Calculated properties

DFT-r2SCAN run on amorphous InGaZnO4 of low density (4.75 g/cm³), Ga atom (with a share of the trapped electrons; neighbours O at 1.80 and 1.93 Å; nearest metal In at 2.66 Å; 1.65 Å from the defect) at an O vacancy holding one H (charge -1; as H on metal; the missing O was bonded to 1 In and 2 Ga; nearest metals Ga at 1.6 Å, Ga at 1.8 Å, In at 2.3 Å, Zn at 3.2 Å and Zn at 3.2 Å) (remark: a learned potential made the glass; metals trap two of the electrons, and in HSE06 such forms are almost never as stable as charge +1) finished: ns(defect) − ns(no defect) within the same atom's sphere = 0.20